When the gas-phase dissociative electron attachment e⁻ + HfCl(OEt) → HfCl + OEt⁻ is calculated with CCSD(T)//ωB97X-D3(BJ) (remark: not checked against measurements; the spin-orbit correction may lower a closed shell slightly too much), the 0 K thermochemical threshold energy is 3.81 eV. We ran HSE06 on r²SCAN geometries on an O atom (bonded to 2 In and 2 Zn; 3.57 Å from the defect) at an O vacancy holding one H (charge +1; as H on metal; the missing O was bonded to 2 In and 2 Zn; nearest metals Zn at 1.8 Å, In at 2.1 Å, In at 2.3 Å, Zn at 2.5 Å and In at 3.1 Å) in amorphous In-Ga-Zn-O (In:Ga:Zn = 1:1:2) (remark: such values missed their lab check; a learned potential made the glass) and found that its C_Q (e²qQ/h) of ¹⁷O is -1.73 MHz. When aluminum atom replacing tungsten in a free-standing 2H-WS$_2$ monolayer is calculated with dielectric-dependent range-separated hybrid r²SCAN, the upper end of the range of stable charges is 1 e and the stable charge state, min. is -2 e. We ran r²SCAN + T-matrix and Boltzmann transport on F on the P site in zinc-blende BP (F$\bar{4}$3m) (+1 charge state, 1 unpaired spin, F displaced from the lattice site, 1×10²⁰ defects per cm³, at 300 K, within the relaxation time approximation, without phonon-carrier scattering) (remark: this method missed its lab check on dopants that give free carriers; leaves out scattering by the defect's spin or reorientation) and found that its ν at 50% cumulative κ$_L$ is 2.9 THz and its mean free path below which phonons carry 50% of the heat is 580 nm. We ran rev-vdW-DF2//r²SCAN+rVV10 on the reaction Hf(NMe2)4 → Hf(NMe2)3* + NMe2* (dissociative adsorption) on (110) face of tungsten with 0.5 monolayer of atomic oxygen in a (2×1) superstructure on threefold-coordinated hollow sites (1.13 nm² simulation cell) (remark: r2SCAN+rVV10 missed its lab check on barriers; a higher saddle may lie on the way; a lower path may exist; crowded by its periodic images; the saddle covers only a later part of the step) and found that its forward barrier from the beginning of the reaction path is 0.03 eV, its saddle-point energy relative to the separated reactants is -2.43 eV, its ΔE‡_rev is 0.24 eV and its energetic span δE, max(E$_j$ − E$_i$) with state j after state i is 0.03 eV. We ran RPBE//r²SCAN+rVV10 on the reaction O-H* + O-Sn(NMe2)3* → (O)2Sn(NMe2)2* + HNMe2 (later ligand exchange; following O-H* + Sn(NMe2)4 → O-Sn(NMe2)3* + HNMe2; the grafted Sn is bonded to one O and one OH of the surface) on hydroxylated β-Ga$_2$O$_3$(010) with a terminal-OH coverage of 5.8 per nm² and a bridging-OH coverage of 5.8 per nm² (1.37 nm² simulation cell) (remark: r2SCAN+rVV10 missed its lab check on barriers; a higher saddle may lie on the way) and found that its forward barrier from the beginning of the reaction path is 0.24 eV, its reverse activation barrier measured from the adsorbed final state is 0.39 eV and its effective energy barrier including the desorption step (largest climb from any state to any later state) is 0.35 eV. We ran RPBE//rev-vdW-DF2 on the reaction Ru(C2H5)Cp(CO)2* + O* → Ru(C2H5)(CO)2* + cyclo[CH(O)CHCHCHCH]* on Ru(0001) (remark: this method puts whole depositions too far uphill) and found that its ΔE of reaction with adsorbates at infinite separation is 0.08 eV. We ran r²SCAN on r²SCAN+rVV10 cells on borophosphosilicate glass with three B and two P to 14 Si (remark: the glass is a bond-switching model) and found that its computed HOMO–LUMO gap including tail states is 5.89 eV.